First-principles data

formula; space group; case; method; remark; result
rhombohedral lanthanum aluminum oxide; -; Sr incorporated on the La sublattice next to F incorporated on the O sublattice, most stable configuration of each charge state; DFT-HSE06; "rough, as the host's stress is far from linear; the supercell may bias an open shell's anisotropy; depends on the cell's size; not checked against measurements"; "rate of change of the formation energy with equibiaxial tensile strain in (001), charge +1, Fermi level at the top of the valence band 169 meV/%; strain derivative of the defect formation energy for uniaxial stress along [100] (tensile strain positive), charge state +1, EF at the VBM, minimum over defect orientations -28 meV/%; max. dE_f/dε over orientations (uniaxial stress ∥ [100], tensile ε > 0, q = +1, EF = E_VBM) 97 meV/%"
α-quartz silicon dioxide; No. 154; Na interstitial next to Ga incorporated on the Si sublattice, most stable configuration of each charge state; DD-r²SCAN; "the supercell may bias an open shell's anisotropy; not checked against measurements"; "rate of change of the formation energy with equibiaxial tensile strain in (001), charge +1, Fermi level at the top of the valence band -93 meV/%; strain derivative of the defect formation energy for uniaxial stress along [100] (tensile strain positive), charge state +1, EF at the VBM, minimum over defect orientations -72 meV/%; max. dE_f/dε over orientations (uniaxial stress ∥ [100], tensile ε > 0, q = +1, EF = E_VBM) 10 meV/%"
baddeleyite-type hafnium dioxide; -; Fe interstitial, most stable configuration of each charge state; DFT-r2SCAN; "the supercell may bias an open shell's anisotropy; not checked against measurements"; "rate of change of the formation energy with equibiaxial tensile strain in (001), charge +2, Fermi level at the top of the valence band -120 meV/%; formation energy change per unit tensile strain under [100] uniaxial stress, q = +2, EF at the valence band maximum 12 meV/%"
rutile GeO2; P42/mnm; N on O's site next to N on O's site, in its lowest form at each charge; DFT-HSE06; "the supercell may bias an open shell's anisotropy; not checked against measurements"; "rate of change of the formation energy with equibiaxial tensile strain in (001), charge -1, Fermi level at the top of the valence band -94 meV/%; strain derivative of the defect formation energy for uniaxial stress along [100] (tensile strain positive), charge state -1, EF at the VBM, minimum over defect orientations -30 meV/%; max. dE_f/dε over orientations (uniaxial stress ∥ [100], tensile ε > 0, q = -1, EF = E_VBM) -22 meV/%"
baddeleyite (zirconium oxide); -; Nb incorporated on the Zr sublattice next to Ge incorporated on the Zr sublattice, most stable configuration of each charge state; DFT-r2SCAN; "the supercell may bias an open shell's anisotropy; not checked against measurements"; "rate of change of the formation energy with equibiaxial tensile strain in (001), charge -2, Fermi level at the top of the valence band -132 meV/%; formation energy change per unit tensile strain under [100] uniaxial stress, q = -2, EF at the valence band maximum -140 meV/%"